Calculated properties

ordered Cd0.5Zn0.5Se [No. 156], (10-12) surface plane, top layer a half-occupied layer of Se, then CdSe, from the bulk band edges / r2SCAN+rVV10 / CBM depth below vacuum: 4.9 eV
Cd(H2PO3)2·H2O [No. 2], (1 -1 0) surface plane, top layer H (out of HO), then H, O (out of HO) and O, from the bulk band edges / r2SCAN+rVV10 / CBM depth below vacuum: 1.9 eV
C3H9F6N3O2V2 [No. 17], (0 1 0) surface plane, top layer 2 H, then HC2 (out of H4C2), a half-occupied layer of H, a half-occupied layer of N, a half-occupied layer of H, 2 N, 3 H (out of H4C2), 2 F, C and 2 F, from the bulk band edges / HSE06 / CBM depth below vacuum: 0.7 eV
Cs3NpO2Cl4 [No. 15], (1 0 0) surface plane, top layer a half-occupied layer of Cs, then Cl, from the bulk band edges / r2SCAN+rVV10 / CBM depth below vacuum: 1.9 eV
BiTe2 [C2/m], (201) surface, ending in Te over Te and 2 Te, from the bulk band edges / r2SCAN+rVV10 / CBM depth below vacuum: 4.9 eV
ordered SrTe0.2Se0.8 [No. 87], (1 1 0) surface plane, top layer SrSe, then SrSe and SrSe, from the bulk band edges / HSE06 / CBM depth below vacuum: 2.0 eV
SrMnSeO6 [No. 149], (0001) surface plane, top layer a half-occupied layer of Sr, then 3 O, from the bulk band edges / HSE06 / CBM depth below vacuum: 0.7 eV
molybdenum sulfoselenide [No. 164], (0001) surface plane, top layer S, then Mo, from the bulk band edges / HSE06 / CBM depth below vacuum: 4.5 eV
low cordierite Mg2Al4Si5O18, (1 1 1) surface plane, top layer a half-occupied layer of O, then O, from the bulk band edges / HSE06 / CBM depth below vacuum: 2.4 eV
Cd4BeTe5 [I-4], (210) surface, ending in Te over Cd4BeTe3, from the bulk band edges / r2SCAN+rVV10 / CBM depth below vacuum: 3.9 eV
AlCr5Se8 [No. 216], (1 1 1) surface plane, top layer Cr, then Al, from the bulk band edges / HSE06 / CBM depth below vacuum: 3.4 eV
Pr4N2Te3 [No. 62], (1 0 1) surface plane, top layer 2 Te, then Te, from the bulk band edges / r2SCAN+rVV10 (remark: 4f levels left out) / CBM depth below vacuum: 3.4 eV
chalcopyrite AgInSe2 [I-42d], (102) surface, ending in AgInSe2 over AgInSe2, from the bulk band edges / r2SCAN+rVV10 / CBM depth below vacuum: 5.2 eV
cesium closo-dodecaborate [No. 202], (3 3 1) surface plane, top layer H, then a half-occupied layer of H, BH (out of B2H), H (out of BH), B (out of BH), B (out of B2H), B, CsH, a half-occupied layer of H, B, B, H and B, from the bulk band edges / r2SCAN / CBM depth below vacuum: 1.4 eV
KTlO [No. 12], (0 0 1) surface plane, top layer K, then O, from the bulk band edges / r2SCAN / CBM depth below vacuum: 1.1 eV
MnSnF4 [No. 2], (1 -1 1) surface plane, top layer F, then F and F, from the bulk band edges / r2SCAN+U / CBM depth below vacuum: 3.1 eV
Na3NbS4 [Fdd2], (100) surface, ending in S over half a plane of S and S, from the bulk band edges / HSE06 / CBM depth below vacuum: 3.7 eV
LuCu2O4 [No. 15], (1 1 1) surface plane, top layer O, then LuO, from the bulk band edges / HSE06 / CBM depth below vacuum: 4.6 eV
CsSnSe3 [No. 2], (1 1 -1) surface plane, top layer Se, then Se and SnSe, from the bulk band edges / HSE06 / CBM depth below vacuum: 4.2 eV
PdGeF6 [No. 148], (0001) surface plane, top layer a half-occupied layer of Pd, then 3 F, from the bulk band edges / HSE06 / CBM depth below vacuum: 5.7 eV
Hf2Pt2InSb [No. 122], (1 0 1) surface plane, top layer a half-occupied layer of Pt, then HfSb, from the bulk band edges / HSE06 / CBM depth below vacuum: 3.2 eV
strontium gallate [No. 14], (0 1 0) surface plane, top layer O, then 2 O, from the bulk band edges / r2SCAN / CBM depth below vacuum: 3.6 eV
ordered Ga0.125Al0.875N [No. 8], (0 0 1) surface plane, top layer Al2N2, then Al2N2 and Al2N2, from the bulk band edges / HSE06 / CBM depth below vacuum: 1.4 eV
Ag3FeF8 [No. 1], (1 0 0) surface plane, top layer Ag, then F, from the bulk band edges / HSE06 / CBM depth below vacuum: 7.2 eV